Simulation summary

PBEsol+SOC gives a Li-for-Zn substitution (LiZn) in UNi4Zn in F-43m, cubic (1 in every 4 substituted) a DOS near EF (about ±0.4 eV) of 1.263 states/eV per atom. PBEsol gives a Ni-for-Au substitution (NiAu) (site 1 of 2) in Au4InSb in P2/c, monoclinic (1 in every 16 substituted) an a of 7.056 Å, a length of lattice vector b of 6.459 Å, a lattice constant c of 5.503 Å, a mean dopant–neighbour distance over the 9 closest atoms of 2.755 Å and a ΔV_atom/V_atom of -1.839 %. HSE06 predicts that the (11-20) face of RbMgIrCl6 in P312, trigonal (12.5 Å thin film) has a VBM depth below vacuum of 7.20 eV. HSE06+D3 predicts that a sheet of MgSnAt4 in C2/m, monoclinic (2-layer stack) has a calculated min. direct gap of 2.516 eV. MACE-MPA-0+D3(BJ) (machine-learned potential) gives CaAg2SnS4 in I-42m, tetragonal (remark: doubtful: it relaxed to a cell whose proportions differ from the given one's by over 8%) a volume per atom of 24.7 Å³ per atom. v2-sregTM gives the (11-20) face of SrMgAuAg in R3m, rhombohedral (14.0 Å thin film) a DOS near EF (about ±0.2 eV) of 0.465 states/eV per atom. SOGGA gives a neutral Te vacancy (VTe) (site 5 of 7) in W2Mo2STe7 in P3m1, trigonal (pure-element reservoirs, 36-atom supercell) (remark: doubtful: it includes the strain energy of another functional's geometry) an E_f of 2.31 eV. r²SCAN predicts that a neutral Mg vacancy (VMg) (6-fold site) in Mg4TiSiO8 in C2/m, monoclinic (pure-element reservoirs, 28-atom supercell) has an E_f of 9.05 eV. N12 predicts that CaTaPd6 in P4/mmm, tetragonal has a volume per atom of 15.9 Å³ per atom. HSE06 gives neutral antisite Ni on the Si sublattice (NiSi) in Hf2NiSi2 in P4/mbm, tetragonal (30 atoms/cell) a DOS near EF (about ±0.4 eV) of 0.271 states/eV per atom. r2SCAN+rVV10 gives a Ru-for-Y substitution (RuY) in B1 yttrium(III) nitride (Ru doping level: 12.5%) a calculated maximum gap around the Fermi energy of 1.013 eV and a calculated energy gap between occupied and unoccupied states of 0.000 eV. When undoped YN (Fm-3m) is measured, the band gap is 1.5 eV. rev-vdW-DF2 predicts that the (1 0 0) face of CaScPt2Al in I-4m2, tetragonal (10.4 Å thin film) has a DOS near EF (about ±0.2 eV) of 0.564 states/eV per atom. rVV10+SOC gives the (0 0 1) face of α-UB2C (4.1 Å thin film) a DOS near EF (about ±0.2 eV) of 1.652 states/eV per atom. HSE06 gives CrPt2Al in P4/mmm, tetragonal a DOS near EF (about ±0.4 eV) of 0.336 states/eV per atom, a spin polarization near the Fermi level of 35.47 %, a GH of 80.74 GPa, a modulus of elasticity (Hill average) of 212.4 GPa, an elastic modulus C11 of 284.6 GPa and an elastic modulus C12 of 130.9 GPa. r2SCAN+rVV10 gives a neutral Te vacancy (VTe) (site 4 of 4) in Mo4SSe3Te4 in P1, triclinic (pure-element reservoirs, 24-atom supercell) an E_f of 2.29 eV. rVV10 predicts that VPt3Se5Te3 in P3m1, trigonal has a DOS near EF (about ±0.4 eV) of 0.428 states/eV per atom, a spin polarization near the Fermi level of 46.85 % and a largest local magnetic moment (spin contribution) of 1.697 Bohr magnetons. BLYP gives the (0 1 0) face of AuGaTe3 in P-1, triclinic (19.2 Å thin film) (remark: doubtful: it includes the strain energy of another functional's geometry) a surface energy of -0.03 J m⁻². r2SCAN+rVV10 gives the (1 1 0) face of anhydrous magnesium sulfate in I4_1/amd, tetragonal (7.0 Å thin film) a VBM depth below vacuum of 8.22 eV. HSE06 gives the (0 1 0) face of AuAg3 in C2/m, monoclinic (8.6 Å thin film) a calculated band gap of 0.00 eV. GAM predicts that the (010) surface of Y3Sc2InN6 in Cmmm (14.2 Å film) (remark: doubtful: it includes the strain energy of another functional's geometry) has a surface energy of 0.83 J m⁻². SOGGA predicts that Pb4S2SeTe in R-3m, rhombohedral has a calculated band gap of 0.36 eV. r2SCAN+D3(BJ)-ATM gives an O-for-P substitution (OP) (site 3 of 3) in In4P2AsSb in Pmm2, orthorhombic (1 in every 8 substituted) (remark: doubtful) a substitution energy E_sub of -0.94 eV. PBEsol gives a (010) film of CaMg5Sn6 (~14 Å thick ({110} of the parent tetragonal lattice), outermost Mg replaced by Zn) an average nearest-neighbor distance ⟨dNN⟩ of 3.021 Å, a height difference Δz between the highest and lowest atoms of 11.84 Å and a nearest-neighbor distance between a substituted site and the rest of the film of 2.910 Å. r²SCAN predicts that an In-for-Si substitution (InSi) in BeAg2SiS4 in I-4, tetragonal (1 in every 5 substituted) has an a of 5.633 Å, a lattice constant c of 9.837 Å, a mean dopant–neighbour distance over the 4 closest atoms of 2.444 Å and a ΔV_atom/V_atom of 2.104 %.